tetragonal gadolinium gold aluminum silicide (Gd$_2$Au$_5$Al$_{10}$Si$_2$) (I4/mmm), (001) surface, Gd-terminated, with Si beneath | r²SCAN | work function: 2.76 eV